With RPBE on rescaled r²SCAN geometries, we obtain for a free-standing 1 nm thick (0001) film of Cu2Al3 (P-3m1) (10 atomic layers, both faces Al-terminated and cut 0.95 Å above the next Cu layer) (remark: not checked against measurements) a per-atom excess energy E_exc vs. bulk (0 K) of 0.203 eV per atom and a (E − E_bulk)/A at 0 K (A the nominal surface area) of 1.08 J m-2.

Calculations on an isolated [2-1-10] nanowire with a diameter of 1.25 nm, made of Re (P63/mmc) (23 atoms per repeat) with PBEsol on rescaled r²SCAN geometries (remark: not checked against measurements) yield a per-atom excess energy E_exc vs. bulk (0 K) of 1.047 eV per atom and a (E − E_bulk)/A at 0 K (A the nominal surface area) of 3.59 J m-2.

Calculations on a free-standing 0.47 nm thick (110) film of TaC (Fm-3m) (3 atomic layers) with r2SCAN (remark: not checked against measurements; magnetic here, unlike the bulk, perhaps spuriously) yield a per-atom excess energy E_exc vs. bulk (0 K) of 1.045 eV per atom and a (E − E_bulk)/A at 0 K (A the nominal surface area) of 3.56 J m-2.